Simulation summary

Crystal	Symmetry	Case	Functional	Calculated band gap [eV]	experimental value
trigonal elemental selenium	-	uniaxially strained by -0.8% along [11-20]	LDA	0.30	unstrained Se (hexagonal, P3121): band gap 1.75 eV (approximate value, optical)
InGaAl4N6	Cm	-	HSE06	3.63	-
lanthanum disilicide	I4/mmm	-	PBEsol	0.00	LaSi2 (tetragonal, I41/amd): band gap 0 eV (a metal, no gap)
In2AlP2Sb	Imm2	-	HSE06	0.95	-